First-principles data

| formula | case | functional | remark | result |
|---|---|---|---|---|
| Ta2Se(001) (P4/nmm)/Ag2BaSnS4(001) (I222) contact | - | r2SCAN+rVV10 with HSE06 band edges | this method failed a lab check: a barrier's change between two metals on one substrate | Schottky barrier height for electrons 0.23 eV; Schottky barrier height for holes 1.09 eV |
| Ir(001) on PbO(001) (litharge structure) | - | r2SCAN+rVV10 with HSE06 band edges | - | Schottky barrier height for electrons 0.84 eV |
| I-42d CuGaTe2(103) on I-42d AgGaSe2(103) | - | r2SCAN+rVV10 with dielectric-dependent hybrid r2SCAN band edges | not checked against measurements | valence band lineup (CuGaTe2 measured from AgGaSe2) 0.96 eV; conduction band lineup (CuGaTe2 measured from AgGaSe2) 0.49 eV |
| film of ThN(111) (Fm-3m) on MoTe2(0001) (P6_3/mmc) | - | r2SCAN+rVV10 | - | shortest film–substrate distance 3.34 angstrom; potential step due to the interface dipole -0.51 eV |
| Sb(0001) deposited on Ta3N5(011) | - | r2SCAN+rVV10 | - | metal–substrate distance 1.77 angstrom |
| CoAl(110) (Pm-3m)/AgTaF6(102) (P4_2/mcm) contact | - | r2SCAN+rVV10 with HSE06 band edges | this method failed a lab check: a barrier's change between two metals on one substrate | Schottky barrier height for electrons 2.25 eV; Schottky barrier height for holes 2.95 eV |
| carbon substituted for arsenic at the interface of Al0.5Ga0.5As grown on GaAs(001) | 1.56×10¹⁴ per cm² | HSE | - | ΔE_seg (GaAs bulk → interface) -0.21 eV; ΔE_seg (Al0.5Ga0.5As bulk → interface) -0.07 eV; dopant energy in bulk Al0.5Ga0.5As relative to bulk GaAs -0.15 eV |
| ScIr2/4H-SiC(0001) | - | r²SCAN | - | interfacial energy γ 0.76 J m⁻² |
| vertical PtTe2/PtS2 heterostructure of monolayers | - | HSE06 with r2SCAN's spin-orbit shift | - | calculated bandgap of PtS2 2.621 eV; calculated bandgap of PtTe2 0.646 eV |
| LaScxIn1−xO3 (x = 0.5)/BaZrxHf1−xO3 (x = 0.5), strained to LaSc0.5In0.5O3 (001) | - | a dielectric-dependent hybrid with spin–orbit coupling | - | valence band lineup (LaSc0.5In0.5O3 measured from BaZr0.5Hf0.5O3) 0.507 eV; calculated bandgap of LaSc0.5In0.5O3 6.361 eV; calculated bandgap of BaZr0.5Hf0.5O3 5.495 eV |
| vertical WSeTe/HfSe2 heterostructure of monolayers | - | r2SCAN+rVV10 with HSE06 band edges | unreliable, as it has next to no gap; this method failed a lab check: barrier for holes | valence band lineup (HfSe2 measured from WSeTe) -1.023 eV |
| film of SrSnO3(010) (Pnma) on SrTiO3(100) (Pm-3m) | - | r2SCAN+rVV10 | - | interfacial work of separation 2.97 J m⁻²; shortest cross-interface distance d_min 1.95 angstrom; interface dipole barrier -2.65 eV |
| PtSn2(110) (Fm-3m)/AgAlTe2(101) (I-42d) contact | - | r2SCAN+rVV10 with HSE06 band edges | this method failed a lab check: a barrier's change between two metals on one substrate | Schottky barrier height for electrons 1.13 eV; Schottky barrier height for holes 0.83 eV |
| film of CdSe(100) (F-43m) on LaCuOS(001) (P4/nmm) | - | r2SCAN+rVV10 | - | interfacial work of separation 0.86 J m⁻²; shortest film–substrate distance 2.43 angstrom; potential step due to the interface dipole 0.21 eV |
| Immm Na2PtO2(010) on P4/nmm ThOTe(001) | - | r2SCAN+rVV10 with HSE06 band edges | - | valence band lineup (Na2PtO2 measured from ThOTe) -0.04 eV; conduction band lineup (Na2PtO2 measured from ThOTe) 2.61 eV |
| film of Ir2Si(001) (Pnma) on CaF2(110) (Fm-3m) | - | r2SCAN+rVV10 | - | shortest film–substrate distance 2.34 angstrom; potential step due to the interface dipole 1.56 eV |